V2O (No. 164); PBEsol; volume: 10.2 Å³ per atom
cubic ZrPt3, biaxial ε_∥ = +1.5%, (001) plane; PBEsol (remark: without LO-TO splitting); top optical phonon: 174 cm⁻¹
Rb2PdF2I2 (No. 25); r2SCAN (remark: doubtful); hole mass (harmonic mean over directions): 1.266 m_e
HfSi2GeO8 (Cmmm); HSE06; computed band gap: 5.11 eV
YMn2Si2 (No. 139), in the unit cell of ScMn2Si2; PBEsol; density of states within about 0.2 eV of the Fermi level: 0.507 states/eV per atom; spin polarisation near the Fermi level: 18.45 %; largest spin moment on one atom: 1.590 μB [experiment: unstrained YMn2Si2 (I4/mmm): ordered moment = 2.4 μB (for Mn)]
Y3Co2Ga (No. 123); PBEsol+SOC; density of states within about 0.2 eV of the Fermi level: 0.546 states/eV per atom; largest spin moment on one atom: 0.755 μB; largest orbital moment on one atom, in size: 0.049 μB
AuCrO2 (Cmcm); r2SCAN; net moment: 0.00 μB per atom
MgHgTe2 (P3m1); r2SCAN; mean electron mass: 0.07 electron masses
CsLaTe2 (No. 160), ε_[11-20] = -2.4%, uniaxial; PBEsol; volume: 41.3 Å³ per atom
Na2CuSiS2Se2 (No. 42); HSE06; lowest optical phonon at the zone centre (negative if imaginary): 68.58 cm⁻¹
AlScN2 (No. 12), +3% biaxial (100) strain at constant perpendicular cell length; SevenNet-l3i5 (machine-learned potential); energy relative to the unstrained cell: 27.28 meV/atom; mean in-plane stress, positive in tension: 13.10 GPa
BaAuGaGe2 (No. 119); PBEsol; lowest optical phonon at the zone centre (negative if imaginary): -32.59 cm⁻¹
nitrogen (No. 20), P = 3 GPa; r2SCAN+D3(BJ); volume: 15.2 Å³ per atom
Ba2CaS3 (No. 71); WC; computed band gap: 1.95 eV
HfV3Ru4 (No. 123); r2SCAN; density of states within about 0.2 eV of the Fermi level: 0.742 states/eV per atom; spin polarisation near the Fermi level: 52.57 %; largest spin moment on one atom: 1.708 μB
magnesium hexafluorostannate (No. 148); r2SCAN (remark: without LO-TO splitting); top optical phonon: 628 cm⁻¹